First-principles data

[r2SCAN's bands fitted to HSE06's (with spin-orbit coupling)] 6H-GaP, temperature: 300, bands: hse06, carriers: holes, doping: 19: input bandgap (HSE06+SOC) = 2.20 eV
[r2SCAN's bands fitted to HSE06's (with spin-orbit coupling)] In₆S₇ (space group P2₁/m), temperature: 900, bands: hse06, carriers: holes, doping: 19: input bandgap (HSE06+SOC) = 0.81 eV
[r2SCAN's bands fitted to HSE06's (with spin-orbit coupling)] KInSb3P (space group Pnma), temperature: 300, bands: hse06, carriers: electrons, doping: 19: input bandgap (HSE06+SOC) = 0.90 eV
[r2SCAN's bands fitted to HSE06's (with spin-orbit coupling)] YScTe2SeS (space group P1), temperature: 600, bands: hse06, carriers: holes, doping: 19: input bandgap (HSE06+SOC) = 0.67 eV
[r2SCAN's bands fitted to HSE06's (with spin-orbit coupling)] Ag2ZnGeS4 (space group P-42m), temperature: 900, bands: hse06, carriers: holes, doping: 19: input bandgap (HSE06+SOC) = 1.58 eV
[r2SCAN's bands fitted to HSE06's (with spin-orbit coupling)] CaSn₄Te₅ (space group I4/m), temperature: 600, bands: hse06, carriers: electrons, doping: 19: input bandgap (HSE06+SOC) = 0.71 eV
[r2SCAN's bands fitted to HSE06's (with spin-orbit coupling)] AsSbTe₃ (space group Pnma): input bandgap (HSE06+SOC) = 0.62 eV
[r2SCAN's bands fitted to HSE06's (with spin-orbit coupling)] I₂MgSb₂ (space group R3m), temperature: 600, bands: hse06, carriers: electrons, doping: 19: input bandgap (HSE06+SOC) = 1.34 eV
[r2SCAN's bands fitted to HSE06's (with spin-orbit coupling)] AlCuHg₂Te₄ (space group Pmn2₁): input bandgap (HSE06+SOC) = 0.80 eV
[r2SCAN's bands fitted to HSE06's (with spin-orbit coupling)] Cu2CdSiS4 (space group I-42m), temperature: 600, bands: hse06, carriers: holes, doping: 21: input bandgap (HSE06+SOC) = 2.29 eV
[r2SCAN's bands fitted to HSE06's (with spin-orbit coupling)] SnGeTe2 (space group R3m): input bandgap (HSE06+SOC) = 0.51 eV
[r2SCAN's bands fitted to HSE06's (with spin-orbit coupling)] InO (space group I4/mmm), temperature: 900, bands: hse06, carriers: electrons, doping: 19: input bandgap (HSE06+SOC) = 1.64 eV
[r2SCAN's bands fitted to HSE06's (with spin-orbit coupling)] BiCo₂InNb₂ (space group I4̄2d), temperature: 900, bands: hse06, carriers: electrons, doping: 19: input bandgap (HSE06+SOC) = 0.97 eV
[r2SCAN's bands fitted to HSE06's (with spin-orbit coupling)] AsCdSb₃Zn (space group P4₁), temperature: 600, bands: hse06, carriers: electrons, doping: 19: input bandgap (HSE06+SOC) = 0.92 eV
[r2SCAN's bands fitted to HSE06's (with spin-orbit coupling)] In₇NaS₁₄Tl₆ (space group R3̄), temperature: 600, bands: hse06, carriers: electrons, doping: 19: input bandgap (HSE06+SOC) = 1.34 eV
[r2SCAN's bands fitted to HSE06's (with spin-orbit coupling)] BeCdGe2P4 (space group I-4): input bandgap (HSE06+SOC) = 1.69 eV